Ca<sub>2</sub>Al<sub>2</sub>O<sub>5</sub>(010) (Ima2)/Ca<sub>2</sub>Ga<sub>2</sub>O<sub>5</sub>(010) (Ima2) heterointerface by r2SCAN+rVV10 with HSE06 band edges => barrier height for holes going from Ca<sub>2</sub>Al<sub>2</sub>O<sub>5</sub> to Ca<sub>2</sub>Ga<sub>2</sub>O<sub>5</sub> 0.122 eV, barrier height for electrons going from Ca<sub>2</sub>Ga<sub>2</sub>O<sub>5</sub> to Ca<sub>2</sub>Al<sub>2</sub>O<sub>5</sub> 1.41 eV
F-43m AgI(110) on C2/m CuNbO3(110), fit 2 by r2SCAN+rVV10 with HSE06 band edges => barrier height for holes going from AgI to CuNbO<sub>3</sub> 0.515 eV, barrier height for electrons going from CuNbO<sub>3</sub> to AgI 0.550 eV
Pna21 ZnGeN2(010) on Cmcm Ta3N5(110) by r2SCAN+rVV10 with HSE06 band edges => barrier height for holes going from ZnGeN<sub>2</sub> to Ta<sub>3</sub>N<sub>5</sub> -0.282 eV, barrier height for electrons going from Ta<sub>3</sub>N<sub>5</sub> to ZnGeN<sub>2</sub> 0.748 eV
ScF<sub>3</sub>(100) (Pm-3m)/KZnF<sub>3</sub>(100) (Pm-3m) heterointerface by r2SCAN+rVV10 with HSE06 band edges => barrier height for holes going from ScF<sub>3</sub> to KZnF<sub>3</sub> -1.19 eV, barrier height for electrons going from KZnF<sub>3</sub> to ScF<sub>3</sub> 1.22 eV
NaCl(100) (Fm-3m)/Bi<sub>2</sub>MoO<sub>6</sub>(110) (Pca2<sub>1</sub>) heterointerface by r2SCAN+rVV10 with HSE06 band edges => barrier height for holes going from NaCl to Bi<sub>2</sub>MoO<sub>6</sub> -0.596 eV, barrier height for electrons going from Bi<sub>2</sub>MoO<sub>6</sub> to NaCl 3.04 eV
In<sub>4</sub>Sn<sub>3</sub>O<sub>12</sub>(001) (P-1)/RhF<sub>3</sub>(0001) (R-3c) heterointerface by r2SCAN+rVV10 with HSE06 band edges => barrier height for holes going from In<sub>4</sub>Sn<sub>3</sub>O<sub>12</sub> to RhF<sub>3</sub> -0.862 eV, barrier height for electrons going from RhF<sub>3</sub> to In<sub>4</sub>Sn<sub>3</sub>O<sub>12</sub> -1.29 eV
BaWO<sub>4</sub>(001) (I4<sub>1</sub>/a)/Sr<sub>3</sub>Sn<sub>2</sub>O<sub>7</sub>(100) (Cmcm) heterointerface by r2SCAN+rVV10 with HSE06 band edges => barrier height for holes going from BaWO<sub>4</sub> to Sr<sub>3</sub>Sn<sub>2</sub>O<sub>7</sub> -1.21 eV, barrier height for electrons going from Sr<sub>3</sub>Sn<sub>2</sub>O<sub>7</sub> to BaWO<sub>4</sub> 0.872 eV
MgAl<sub>2</sub>O<sub>4</sub>(100) (Fd-3m)/SrHfO<sub>3</sub>(010) (Pnma) heterointerface, fit 2 by r2SCAN+rVV10 with HSE06 band edges => barrier height for holes going from MgAl<sub>2</sub>O<sub>4</sub> to SrHfO<sub>3</sub> -0.915 eV, barrier height for electrons going from SrHfO<sub>3</sub> to MgAl<sub>2</sub>O<sub>4</sub> 0.613 eV
LiI(100) (Fm-3m)/FeAs<sub>2</sub>(101) (Pnnm) heterointerface by r2SCAN+rVV10 with HSE06 band edges => barrier height for holes going from LiI to FeAs<sub>2</sub> -1.86 eV, barrier height for electrons going from FeAs<sub>2</sub> to LiI 1.78 eV
ZnTe(100) (F-43m)/SrMg<sub>2</sub>As<sub>2</sub>(10-11) (P-3m1) heterointerface by r2SCAN+rVV10 with HSE06 band edges => barrier height for holes going from ZnTe to SrMg<sub>2</sub>As<sub>2</sub> 0.0645 eV, barrier height for electrons going from SrMg<sub>2</sub>As<sub>2</sub> to ZnTe 0.240 eV
CdF<sub>2</sub>(110) (Fm-3m)/Sc<sub>2</sub>Se<sub>3</sub>(001) (Fddd) heterointerface by r2SCAN+rVV10 with HSE06 band edges => barrier height for holes going from CdF<sub>2</sub> to Sc<sub>2</sub>Se<sub>3</sub> -4.84 eV, barrier height for electrons going from Sc<sub>2</sub>Se<sub>3</sub> to CdF<sub>2</sub> -0.861 eV
KrF<sub>2</sub>(101) (I4/mmm)/Ta<sub>3</sub>N<sub>5</sub>(023) (Cmcm) heterointerface by r2SCAN+rVV10 with HSE06 band edges => barrier height for holes going from KrF<sub>2</sub> to Ta<sub>3</sub>N<sub>5</sub> -1.73 eV, barrier height for electrons going from Ta<sub>3</sub>N<sub>5</sub> to KrF<sub>2</sub> 0.677 eV